DFT results

With rev-vdW-DF2//r2SCAN+rVV10, we obtain for the reaction MoF6 → MoF5* + F* at a full inhibitor layer of 3-hexyne (bound by hexyne → C6H9* + ½ H2; 3.3 per nm²) on bare Mo(110) (1.54 nm² cell) (remark: not checked against measurements) a reaction energy (from the separated reactants to the adsorbed products) of -1.56 eV.

With transition-state theory on HSE06-D3(BJ)//r2SCAN+rVV10, we obtain for HfCl4 adsorbed on a full inhibitor layer of (dimethylamino)dimethyl(octyl)silane (bound by SiMe2(nOct)(NMe2) + H* → SiC10H23* + C2H7N; 2.8 per nm²) on OH-terminated amorphous SiO₂ (4.1 OH nm⁻²) (cell footprint 1.45 nm²) (remark: not checked against measurements; one patch of a glass that a learned potential made; the slab has a lower form; with estimated vibrations) a Arrhenius activation energy of molecular desorption (250 °C) of 0.67 eV, a log10 of the rate constant of molecular desorption in s⁻¹ (150 °C) of 8.5, a log10 of the rate constant of molecular desorption in s⁻¹ (250 °C) of 10.0 and a log10 of the rate constant of molecular desorption in s⁻¹ (350 °C) of 11.1.

With ωB97M-V//r2SCAN+rVV10, we obtain for tetrakis(dimethylamido)hafnium adsorbed on a full inhibitor layer of aniline (bound by aniline → C6H6N* + H*; 2.7 per nm²) on unpassivated a-Al₂O₃ slab without adsorbates (cell footprint 1.11 nm²) (remark: not checked against measurements; one patch of a glass that a learned potential made) a molecular adsorption energy (negative if bound) of -1.41 eV.

Calculations on MoO2Cl2 adsorbed on a full inhibitor layer of aniline (bound by aniline → C6H6N* + H*; 2.7 per nm²), less one molecule per cell, on NiSi(010) (bare, space group Pnma, shortest axis b) (cell footprint 1.13 nm²) with transition-state theory on optB88-vdW//r2SCAN+rVV10 (remark: not checked against measurements; the slab has a lower form; with estimated vibrations) yield a Arrhenius activation energy of molecular desorption (400 °C) of 2.45 eV, a log10 of the rate constant of molecular desorption in s⁻¹ (250 °C) of -5.4, a log10 of the rate constant of molecular desorption in s⁻¹ (400 °C) of -0.1 and a log10 of the rate constant of molecular desorption in s⁻¹ (550 °C) of 3.2.